First-principles data

r2SCAN+rVV10 shifted to the HSE06 gap gives Tl4ScCl7 in C2/m a static index of refraction (electronic only) of 2.00, an ion-clamped dielectric constant of 4.00, a refractive index at 589 nm of 2.07, a birefringence Δn at long wavelengths of 0.080, a refractive-index anisotropy at 589 nm of 0.096 and an Abbe number (νd) of 21.